Calculated properties

With r2SCAN+rVV10, for the best-conducting or the mean polarisation, we obtain for TiSCl (Pmmn) (remark: above a zero of ε1 at 1.05 eV that is too damped to count) an energy of the first plasmon for the polarisation of highest conductivity or averaged over polarisations of 21.63 eV.
With rev-vdW-DF2, we obtain for monoclinic SbTe4 (P21/m) a ΔH_f of -0.02 eV per atom.
With DFT (PBEsol), we obtain for trigonal Al7Ge2Si5Se6 (P3m1) a theoretical density of 3.31 g/cm³, an E_hull (compound itself excluded from the hull) of 62 meV/atom and a total DOS at the Fermi energy of 0.09 per eV per atom.
Calculations on NaPb2LaSnSe5 (Cm) with r2SCAN with the gap of HSE06, with independent particles yield a thin-film extinction coefficient (k) at λ = 365 nm of 2.31 and a 365 nm refractive index (RI) of the film of 3.82.
With r2SCAN meta-GGA, we obtain for SnGeTe2 (Cc) a shear modulus of elasticity of 19 GPa and a Young's modulus E of 48 GPa.
Calculations on orthorhombic GaTlO2 (Ima2) with r2SCAN meta-GGA yield a r2SCAN electronic dielectric constant of 5.24.
With HSE06, on the structure from r2SCAN+U, of the electrons alone, at long wavelengths, we obtain for SrCuO2 (Cmcm) a Δn of 0.495 and an optical refractive index of 2.057.
With r2SCAN+U, we obtain for trigonal Ni3GeO5 (P-31m) a K_0 of 111 GPa.
Calculations on Ac2O3 (Cmcm) (temperature: 300) with r2SCAN meta-GGA yield a lattice thermal conductivity along the c axis at 300 K (BTE, r2SCAN) of 1.92 W/mK.
With r2SCAN+rVV10, we obtain for triclinic OF9P (P1) a ΔH_f of -1.55 eV per atom.
With DFT (PBEsol), we obtain for tetragonal Be2NiFe (P4/mmm) an electrical resistivity due to phonon scattering at 300 K along the least resistive direction of 9.45 μΩ cm, a mean current spin polarization ⟨P⟩ (e-ph scattering only) of 67 %, a magnitude of the mean phonon-limited current spin polarization of 67 % and a maximum current spin polarization in any direction (electron–phonon scattering only) of 71 %.
Calculations on trigonal ZrRa2Si2O8 (P-3) with r2SCAN meta-GGA yield a theoretical density of 5.29 g/cm³, an E_hull (compound itself excluded from the hull) of 44 meV/atom and a cohesive energy (E_coh) of 6.37 eV per atom.
With r2SCAN+rVV10, we obtain for a (211)-oriented orthorhombic InK5Se4 surface (Pbca) (remark: perhaps lowered by a distortion) a specific surface energy of 0.32 J/m2.
Calculations on NbMnFe2Co4 (I4/mmm) with r2SCAN meta-GGA yield a shear modulus of elasticity of 107 GPa and a Young's modulus E of 269 GPa.
Calculations on orthorhombic Lu2Ge2O7 (lutetium pyrogermanate) (Fdd2) with r2SCANh yield a calculated direct band gap of 5.27 eV, a theoretical density of 6.88 g/cm³ and an E_hull (compound itself excluded from the hull) of 59 meV/atom.
With HSE06 hybrid DFT, we obtain for orthorhombic ZrI3 (zirconium triiodide) (Pmmn) a calculated direct band gap of 1.00 eV and a calculated energy gap including spin-orbit interaction of 0.79 eV.
Calculations on tetragonal Cd4TeSeS2 (I-42m) with r2SCAN+rVV10 yield an average volume per atom of 28.1 A^3/atom.
Calculations on rhombohedral MoBO3 (R-3c) (temperature: 300, mass of: Mo, mass: 45.0) with Boltzmann equation in r2SCAN, with Mo's mass set to 45 (remark: without scattering by spins) yield a phonon thermal conductivity along the b axis at T = 300 K from r²SCAN Boltzmann transport calculations with the mass of one atomic species modified of 39.51 W/mK and a κ_ph ∥ c (300 K, phonon BTE, DFT-r2SCAN, modified mass for one element) of 37.52 W/mK.
With r2SCAN meta-GGA, we obtain for tetragonal Ga2MgSiAs4 (I-42m) a κ_L along the highest-κ direction at 300 K (r2SCAN, BTE) of 21.45 W/mK.
Calculations on the (111) surface of Hf2ZnGe2As2 (P-4m2) with r2SCAN meta-GGA yield a specific surface energy of 1.14 J/m2.
With DD-r2SCANH with spin-orbit coupling, we obtain for MgIn3SnP5 (C2221) a calculated band gap of 1.84 eV.
With r2SCAN meta-GGA, we obtain for monoclinic SbAs3O6 (P21) an average volume per atom of 16.7 A^3/atom.
Calculations on tetragonal TcMo4SiB2 (I4/mcm) (spin-orbit: if heavy) with r2SCAN meta-GGA yield an Allen-Dynes logarithmic average frequency ω_ln (r2SCAN, any SOC correction included) of 19.8 meV, a clean-limit London penetration depth (r2SCAN, with any spin-orbit correction) of 63 nm, a r2SCAN superconducting coherence length in the clean limit, including any spin-orbit correction of 15 nm, a r2SCAN pairing gap variation over the Fermi surface, with spin-orbit correction if any of 21 % and a λ⟨ω²⟩ (r2SCAN, with any SOC correction) of 685 meV².
With r2SCANh, we obtain for rhombohedral IrMgY2NaH12 (R3m) an average volume per atom of 10.0 A^3/atom.
Calculations on a (100)-oriented monoclinic GaIn2Cu3Se6 surface (C2) with r2SCAN meta-GGA yield a specific surface energy of 0.69 J/m2.
Calculations on rhombohedral Ir3RhS6 (R3) (temperature: 300) with r2SCAN meta-GGA yield a κ_L along the highest-κ direction at 300 K (r2SCAN, BTE) of 25.98 W/mK, an isotropic average of the lattice thermal conductivity tensor at 300 K without isotopic disorder (phonon Boltzmann equation, r2SCAN meta-GGA) of 25.11 W/mK, a 4ph scattering rate Γ_4ph normalised by the total rate for heat-carrying modes at 300 K (BTE with r2SCAN force constants) of 2.4 %, a phonon MFP at 50% of cumulative κ_L at 300 K from the Boltzmann transport equation with r2SCAN of 155.5 nm, an a-axis lattice thermal conductivity at 300 K (r2SCAN, phonon BTE) of 24.13 W/mK and a κ_L along b at 300 K (r2SCAN, phonon BTE) of 24.13 W/mK.
With DFT (PBEsol), we obtain for cubic CoMn (Pm-3m) an electrical resistivity due to phonon scattering at 300 K along the least resistive direction of 7.52 μΩ cm, a mean current spin polarization ⟨P⟩ (e-ph scattering only) of 1 %, a magnitude of the mean phonon-limited current spin polarization of 1 % and a maximum current spin polarization in any direction (electron–phonon scattering only) of 1 %.
With r2SCAN+rVV10, we obtain for a (001)-oriented monoclinic Hf3YS6 surface (C2/m) a specific surface energy of 0.82 J/m2.
Calculations on BaTiO(BO3)F (P1) with r2SCAN meta-GGA yield a theoretical density of 4.26 g/cm³, an E_hull (compound itself excluded from the hull) of 112 meV/atom and a cohesive energy (E_coh) of 6.35 eV per atom.
With r2SCAN with the gap of VASP's r2SCAN, with independent particles, we obtain for tetragonal Ti2PbBaO6 (I4mm) (gap: own, wavelength: 248, period: 100, width: 30, height: 150) a 248 nm refractive index (RI) of the film of 2.62 and a thin-film extinction coefficient (k) at λ = 248 nm of 1.59.
With r2SCAN+D4, we obtain for a (0001)-oriented rhombohedral Bi2Cd5 surface (R-3m) a specific surface energy of 0.24 J/m2.
With r2SCAN meta-GGA, we obtain for tetragonal Be3CuPd2 (P4/mmm) an average volume per atom of 10.7 A^3/atom.